DFT results

Crystal; Symmetry; Case; Functional; Remark; Result
Nb5Te2; I4/mmm; -; r²SCAN, for the best-conducting or the mean polarisation; above a zero of ε1 at 0.98 eV that is too damped to count; energy of the lowest plasmon for the best-conducting or the mean polarisation 20.65 eV
strontium zirconium selenide; Pnma; -; HSE06+D3; -; calculated band gap 0.61 eV
layered perovskite Ca3O7Ti2; -; -; derived from AMSET without the carriers' screening of phonons (r²SCAN's bands fitted to HSE06's, with spin-orbit coupling), and from the phonons' Boltzmann equation (r²SCAN); -; peak figure of merit with holes at 900 K for the lattice scaled from 300 K 0.0934
TbCuOSe; P4/nmm; -; hybrid DFT (HSE06); 4f levels left out; "calculated least direct gap 2.42 eV; calculated band gap with spin-orbit coupling 2.35 eV"
LaCo2Ga9; P6/mmm; -; DFT (r2SCAN); -; net magnetic moment 0.00 μB per atom
ordered Ba0.5Sr0.5Hf0.5Zr0.5O3; F-43m; -; DFT (r2SCAN); -; "shear modulus 99 GPa; Young's modulus 247 GPa"
Cu2HgS2SnTe2; C2; -; r²SCAN+rVV10; -; volume 25.1 Å³ per atom
Al12Mg16Th; I-43m; -; the bands' velocities (r²SCAN, with PBEsol's spin-orbit correction); -; plasma energy in r2SCAN, with any correction for spin-orbit coupling 3.87 eV
L10 GaMn; -; -; r²SCAN+rVV10, for the best-conducting or the mean polarisation; above a zero of ε1 at 0.53 eV that is too damped to count; energy of the lowest plasmon for the best-conducting or the mean polarisation 16.33 eV
Hg4Te3Se; P-4m2; -; r²SCAN+rVV10; -; formation energy -0.17 eV per atom
ErMoO4Br; P-1; (-111) surface; DFT (r2SCAN); -; surface energy 0.48 J/m²
Fe2HfSi2; Pbcm; -; DFT (r2SCAN); -; formation energy -0.54 eV per atom
cesium bismuth double molybdate; P2/c; temperature: 600, bands: hse06, carriers: electrons, doping: 19; AMSET without the carriers' screening of phonons (r²SCAN's bands fitted to HSE06's, with spin-orbit coupling); -; "mobility of electrons at 600 K by AMSET 0.0 cm²/(V s); mobility of electrons at 600 K by AMSET along the second-best axis 0.0 cm²/(V s); share of polar phonons in the pure crystal's scattering of electrons at 600 K 99 %; rate at which polar phonons scatter electrons in the pure crystal at 600 K 1358.1 per ps; mobility with 10¹⁹ electrons per cm³ at 600 K by AMSET 0.0 cm²/(V s); conductivity with 10¹⁹ electrons per cm³ at 600 K by AMSET 1 S/cm"
N2V3(11-23) surface; R-3c; -; DFT (r2SCAN); -; work function 4.29 eV
O23Pb8Ti8; Pmm2; -; DFT (r2SCAN); -; "shear modulus 37 GPa; Young's modulus 94 GPa"
In6PdSr; P4/mmm; -; r²SCAN+rVV10; -; volume 25.6 Å³ per atom
Ca3In4Sn; I4/mcm; -; r²SCAN+rVV10; -; "density 5.25 g/cm³; cohesive energy 3.05 eV/atom; states at Fermi level 0.555 per eV per atom"
Ca3Pr3Si4; Amm2; -; DFT (r2SCAN); -; phonon-limited resistivity at 300 K along the best direction in r2SCAN 79.67 μΩ cm
C5NbZr4; R-3m; -; DFT (r2SCAN); -; formation energy -0.94 eV per atom
In2OTi6; C2/m; -; r²SCAN, harmonic; -; "top of the phonon spectrum by r2SCAN 479 cm⁻¹; lowest phonon among the waves that double the cell (negative if imaginary) by r2SCAN 78 cm⁻¹; ratio of the lowest phonon gap's upper edge to its lower (1 if there is no gap) by r2SCAN 1.07; harmonic heat capacity per volume at 298 K by r2SCAN 2.291 MJ/(m³·K)"
InSe3; P1; -; rev-vdW-DF2; -; net magnetic moment 0.00 μB per atom
MgRhCd; P21/c; -; DFT (r2SCAN); -; formation energy -0.26 eV per atom
O12OsPr6(21-31) surface; R-3; -; DFT (r2SCAN); -; surface energy 0.83 J/m²
ordered InSb0.75P0.25; P-43m; -; r²SCAN+rVV10; -; "density 5.52 g/cm³; energy above competing phases 34 meV/atom; cohesive energy 3.02 eV/atom"
Cu4Si2Zr3; P-62m; -; DFT (r2SCAN); -; net magnetic moment 0.00 μB per atom
PbSe8Si2Y2; Cc; -; hybrid DFT (HSE06); -; calculated band gap 2.46 eV
Tl2Sn2S5; C2/c; -; r²SCAN+rVV10; -; net magnetic moment 0.00 μB per atom
Ba2O3Sr; Immm; -; hybrid DFT (HSE06); -; "calculated least direct gap 3.51 eV; calculated band gap with spin-orbit coupling 3.48 eV"
Si2Te; Cmcm; -; optB86b-vdW; -; formation energy 0.03 eV per atom
Ni2Sb3Te; Pm; -; the bands' velocities (r²SCAN, with PBEsol's spin-orbit correction); -; plasma energy in r2SCAN 4.24 eV
Zr2O; P312; -; phonons alone in r²SCAN, at 300 K; -; "mean free path of electrons at 300 K in r2SCAN, with any correction for spin-orbit coupling 3.1 nm; phonon-limited resistivity at 300 K 119.85 μΩ cm"
RhPt3Bi8; P2/m; (21-2) surface; r²SCAN+rVV10; -; surface energy 0.92 J/m²